[r2SCAN+rVV10 with HSE06 band edges] Fm-3m NaH(100) on P63/mmc WSe2(0001): valence offset (film less substrate) = -0.290 eV, conduction offset (film less substrate) = 3.19 eV
[r2SCAN] Ni in Al at 400 K: free energy of segregation to grain boundaries = -0.626 eV, segregation energy at the deepest site = -0.988 eV, volume added per dissolved atom = -9.05 Å³
[r2SCAN+rVV10 with HSE06 band edges] P4/mmm NbIr(100) on I-42d ZnSnP2(110) (remark: this method failed a lab check: a barrier's change between two metals on one substrate): electron barrier = 0.942 eV, hole barrier = 0.775 eV
[r2SCAN+rVV10] monoclinic Ca3V2O8 (100) on top of monoclinic AlNbO4 (20-1): work of separation = 1.48 J/m², shortest distance across = 1.98 Å, interface dipole = 0.729 eV
[r2SCAN+rVV10 with HSE06 band edges] R-3m CuRhO2(01-12) on P63/mmc LiO(10-12): valence offset (film less substrate) = 0.800 eV, conduction offset (film less substrate) = -1.27 eV
[r2SCAN+rVV10] 1L MoSe2 in contact with As (0001): unrelaxed work of separation = 0.261 J/m², spacing = 3.58 Å, work function of the contact = 4.38 eV, change of vacuum level on adding the sheet = -0.0124 eV
[r2SCAN+rVV10 with HSE06 band edges] film of hexagonal MoTe2 (0001) on orthorhombic V2MoO8 (010): valence offset (film less substrate) = 1.51 eV, conduction offset (film less substrate) = 0.774 eV
[r2SCAN+rVV10 with HSE06 band edges] film of orthorhombic TlI (010) on cubic LaAlO3 (110): valence offset (film less substrate) = 1.93 eV, conduction offset (film less substrate) = -0.688 eV
[a dielectric-dependent hybrid+SOC] LaInO3/LaScO3 heterojunction (substrate: SrSnO3(001)) (remark: this method failed a lab check: barrier for electrons): electron barrier from the first layer into the second = 1.08 eV
[r2SCAN+rVV10] fcc Al (100) on top of tetragonal CdGeAs2 (110) (remark: this method failed a lab check: work of separation): work of separation = 1.09 J/m²
[r2SCAN+rVV10] I4/mmm In(101) on I41/amd Sn(100), fit 3: work of separation = 1.06 J/m², shortest distance across = 3.01 Å, contact potential = -0.0524 eV
[r2SCAN] Ni with Ga in solid solution (600 K): free energy of segregation to grain boundaries = -0.233 eV, segregation energy at the deepest site = -0.244 eV, volume added per dissolved atom = 2.24 Å³
[r2SCAN+rVV10 with HSE06 band edges] film of trigonal SnSe2 (0001) on monoclinic As2Te3 (100): valence offset (film less substrate) = -1.02 eV, conduction offset (film less substrate) = -0.419 eV
[r2SCAN+rVV10] Au (111) bonded to β-YF3-type YF3 (010) (remark: this method failed a lab check: a work of adhesion's change between two substrates): work of separation = 0.380 J/m², work of adhesion (at most twice the metal's surface energy) = 0.377 J/m², contact angle = 134 degrees
[r2SCAN+rVV10] fcc Pt (110) on top of trirutile MgTa2O6 (101): shortest distance across = 1.99 Å, interface dipole = 0.0970 eV
[r2SCAN+rVV10 with HSE06 band edges] film of brownmillerite Ba2In2O5 (100) on L-Mg2NF (001): valence offset (film less substrate) = 0.340 eV, conduction offset (film less substrate) = -1.15 eV
[r2SCAN with HSE06's edges] tetragonal MgEr2Si2 (No. 127), partner: GaN(10-10), face: (2 1 1) (remark: 4f levels left out): Schottky barrier for electrons against GaN(10−10) by r2SCAN with HSE06's edges = 0.82 eV, Schottky barrier for holes against GaN(10−10) by r2SCAN with HSE06's edges = 2.38 eV
[r2SCAN+rVV10] B2 TiRe (110) on top of cubic TiRu (110): work of separation = 6.43 J/m², shortest distance across = 2.64 Å, contact potential = 0.225 eV
[r2SCAN+rVV10] Ni (111) bonded to rutile-type SnO2 (110): spacing = 1.56 Å
[r2SCAN+rVV10] antiperovskite Ti3InN (110) on top of rhombohedral KLuS2 (10-14) (remark: this method failed a lab check: work of separation): work of separation = 1.90 J/m²
[r2SCAN+rVV10] P-3m1 SrMg2As2(0001) on I4/mmm XeF2(110): work of separation = 1.37 J/m², shortest distance across = 1.80 Å, interface dipole = -1.52 eV
[r2SCAN+rVV10] P2/c YTaO4(010) on C2/c YNbO4(010): work of separation = 2.09 J/m², shortest distance across = 2.34 Å, interface dipole = 0.110 eV
[r2SCAN+rVV10] hexagonal TaSi2 (10-10) on top of tetragonal CuGaSe2 (110) (remark: this method failed a lab check: work of separation): work of separation = 1.58 J/m²
[r2SCAN+rVV10] trigonal HfS2 (0001) on top of c-BN (110): work of separation = 0.298 J/m², shortest distance across = 3.23 Å, interface dipole = 0.0941 eV
[r2SCAN+rVV10 with HSE06 band edges] tetragonal LuVO4 (100) covered by fcc Pd (110) (remark: this method failed a lab check: a barrier's change between two metals on one substrate): electron barrier = 0.606 eV, hole barrier = 3.82 eV
[r2SCAN+rVV10 with HSE06 band edges] Fm-3m BaTe(100) on I41/a AgTcO4(101): valence offset (film less substrate) = 2.11 eV, conduction offset (film less substrate) = 1.64 eV
[r2SCAN+rVV10] cubic LaZn (100) on top of orthorhombic GeAsSe (001): shortest distance across = 2.81 Å, interface dipole = -1.82 eV
[r2SCAN+rVV10] fcc Cu (111) on top of cubic Si (111): shortest distance across = 2.31 Å, interface dipole = 0.00490 eV
[r2SCAN+rVV10] MAX-phase Zr2InN (10-10) on top of cubic Ca3SnO (110): shortest distance across = 2.71 Å, interface dipole = 1.63 eV
[r2SCAN+rVV10] hexagonal LaSeF (10-10) on top of cubic BaSnO3 (100): work of separation = 0.820 J/m², shortest distance across = 2.43 Å, interface dipole = 1.50 eV
[r2SCAN+rVV10] fcc Ag (111) on top of ε-GaSe (0001): shortest distance across = 2.93 Å, interface dipole = 0.544 eV
[r2SCAN+rVV10] stannite Cu2CdSnTe4 (101) on top of monoclinic HfSe3 (101): work of separation = 0.394 J/m², shortest distance across = 2.57 Å